Computed values

Within TASK, an O vacancy with added 2 H near the interface of amorphous Al2O3 on amorphous In3GaZn2O8 (0.4 Å into the amorphous Al2O3 from interface 2) (remark: one site in one model; the passivant doesn't stay bonded at the defect; the defect moves or rebonds away from this site; includes a wider rearrangement of the stack; its depth differs with its charge; the same calculation in HSE06 missed its lab check) is found to have an E(+4/+2) − EV, with EV of amorphous In3GaZn2O8 of 1.22 eV.
gaseous BH2(NHMe) (name: (methylamino)borane) was studied in CCSD(T)//ωB97X-D3(BJ) (remark: not checked against measurements), where its adiabatic ionisation potential (AIP) equals 9.84 eV.
the sublimation 1/2 Ga2I6(s) → GaI3(g) (molecular crystal, space group P21/c, 2 formula units per primitive cell) was studied in r2SCAN+rVV10//rev-vdW-DF2 (remark: the same calculation in rev-vdW-DF2 missed its lab check on differences between like compounds), where its static-lattice sublimation energy equals 99.4 kJ mol⁻¹ and its Δ_subH at 298 K equals 94.5 kJ mol⁻¹.
vapor-phase Hf(SH)3 splitting into neutral Hf(SH)2 and SH fragments was studied in B2GP-PLYP-D3(BJ)//ωB97X-D3(BJ) (remark: not checked against measurements), where its bond cleavage energy at 0 K equals 3.90 eV.
Within LAK + Boltzmann transport with a constant mean free path, CaPdIn2 (space group Cmcm) (r2SCAN structure, axes a < c < b) (remark: not checked against measurements) is found to have a three-axis-averaged transverse orbital Δρ/ρ(0) at Bℓ = 100 T nm (ℓ the mean free path) of 2.6 %, a three-axis-averaged transverse orbital Δρ/ρ(0) at Bℓ = 1000 T nm (ℓ the mean free path) of 55 %, an orbital magnetoresistance with field parallel to current (average of three axes, B times mean free path = 100 T nm) of 0.92 % and an orbital magnetoresistance with field parallel to current (average of three axes, B times mean free path = 1000 T nm) of 21 %.
The step along [011] on the Al-ended (100) surface of RuAl (space group Pm-3m) (unreconstructed, one layer high, from the vicinal (3 -1 1) surface with terraces 6.3 Å wide, third lowest-energy edge termination in PBEsol at midway chemical potentials, whose least coordinated atom is Al with 7 neighbours, with 1 fewer Al atom per period than the crystal and its terraces would have, for the Ru atom with 12 neighbours within 3.09 Å) was studied in DFT (PBEsol), where its displacement u⊥ from the bulk lattice site (normal to the vicinal plane, positive outwards) equals 0.07 angstrom, its mean bond strain with respect to the bulk crystal equals -0.3 % and its εd − EF (occupied states only) equals -2.17 eV.
Within r2SCAN meta-GGA, an interstitial B atom (B(i)) in Ru (space group P63/mmc) (most stable site, B next to 6 Ru, B taken from α-rhombohedral B) (remark: this method missed its lab check on heats of solution) is found to have a solution energy E_sol excluding zero-point energy of 0.97 eV.
antimony-doped 4H-SiC (P6_3mc) containing 1.3×10²¹ cm⁻³ of substitutional Sb_C (2.78% of that sublattice) (periodic array of neutral dopants, site beside 4 Si (hexagonal), at the undoped r2SCAN lattice, site symmetry 3m, no spin-orbit coupling) was studied in LAK on r2SCAN geometries (remark: not checked against measurements; another form is close in energy, and other methods may prefer it; the valence band edge is ill-defined), where its calculated mean energy of the Sb p level in the gap (above the valence band edge) equals 0.13 eV, its calculated bottom of the Sb p level in the gap (above the valence band edge) equals -0.64 eV, its calculated top of the Sb p level in the gap (above the valence band edge) equals 0.69 eV, its electron occupancy of the Sb p-derived defect level in the gap equals 100 % and its share on Sb of the Sb p level in the gap equals 32 %.
Within harmonic transition-state theory on optB88-vdW//rev-vdW-DF2, the formation of CH3C(O)CHC(CH2)O* and H* from acac* on the Mo(321) slab (acac: acetylacetonate) (remark: the same calculation in rev-vdW-DF2 missed its lab check on barriers) is found to have a log10 of the forward rate coefficient in s⁻¹ at 200 °C of 9.6, a log10 of the forward rate coefficient in s⁻¹ at 300 °C of 10.2, a log10 of the forward rate coefficient in s⁻¹ at 400 °C of 10.6 and a log10(k_rev/s⁻¹) at 300 °C, per site at unit coverages of 4.3.
Within B3LYP-D4/C-PCM with 12 explicit outer waters, the [Cd(OH)3(H2O)2]⁻ anion in water (trigonal bipyramidal, singlet) is found to have a mean Cd–O(hydroxido) bond length of 2.196 angstrom, an average Cd–O distance to the coordinated water molecules of 2.513 angstrom, an average number of solute–outer water hydrogen bonds with the solute as donor of 7 and an average number of H-bonds accepted from outer-shell waters of 7.
A vacancy–H defect pair (V(Si)–H(i)) in α-quartz SiO2 (space group P3221) (charge -2, spin 1/2, about C1 symmetry, nucleus: Si with 5 O at 1.63 to 1.87 Å, 1.64 Å from the atom with the most spin) was studied in DD-PBE0 on HSE06 geometries, where its spin density integrated over the atom's Voronoi cell equals -0.013 electrons.
a single Cl dopant replacing a host atom 2.1 Å under the Cu(111) surface was studied in RPBE on rescaled rev-vdW-DF2 geometries (remark: the same calculation in rev-vdW-DF2 missed its lab check on pure metals), where its substitution energy ΔE_sub (Cl source: HCl gas minus 0.5 H2, Cu sink: solid Cu) equals 2.51 eV and its solute segregation energy (zero at the corresponding site 4.1 Å deep, negative where this site is more stable) equals -0.15 eV.
Within r2SCAN with HSE06 band edges, P replacing Si (P(Si)) in Si2ON2 (space group Cmc21) (with the pure elements as reservoirs) (remark: not checked against measurements) is found to have a formation energy with the Fermi level at midgap of 3.04 eV and a favored charge state for the Fermi level at the gap center of 1 e.
the O-site N dopant in amorphous InGaZnO (In/Ga/Zn = 1/3/2) (at an O site originally bonded to Ga at 1.82 Å, Ga at 1.88 Å, Zn at 1.94 Å) was studied in r2SCAN meta-GGA (remark: a learned potential made the glass; not checked against measurements, and a related check on crystals missed; a single hole may be bound too weakly; one site in one model), where its Ec − ε(+1/0) equals 1.17 eV, its Ec − ε(0/−1) equals 0.74 eV, its ε(+1/0) − Ev equals 0.45 eV and its ε(0/−1) − Ev equals 0.88 eV.
Within DFT (PBEsol), the band of the antisymmetric N-H stretch of weakly hydrogen-bonded NH2 bonded to Al and Hf (one mode per cell) at the reacting site after the step N-H* + Hf(NMe2)4 → N-Hf(NMe2)3* + HNMe2 on AlN(10-10) slab with a single H adsorbed on every top-layer N and a single NH2 on every top-layer Al (0.9 nm² cell) (remark: not checked against measurements; the product may have lower forms; rough, from few k-points) is found to have an IR band intensity per simulation cell (sum over both field directions parallel to the surface) of 91 km/mol.
Within r2SCAN meta-GGA, an In atom (neighbours O at 2.15, 2.21, 2.24, 2.34, 2.35 and 2.57 Å; H at 1.81 Å; nearest metal In at 2.89 Å; 1.81 Å from the defect) at interstitial H (charge -1; as H on metal; nearest metals In at 1.8 Å, In at 2.2 Å, In at 2.5 Å, In at 3.0 Å and In at 3.2 Å) in amorphous In-Ga oxide (In:Ga = 2:1) (remark: such values missed their lab check, which had only other elements; a learned potential made the glass; usually not the lowest form at this charge; includes a lasting rearrangement of the glass) is found to have a ¹¹⁵In NQCC (C_Q) of -254 MHz and a quadrupolar asymmetry parameter ηQ of 0.75.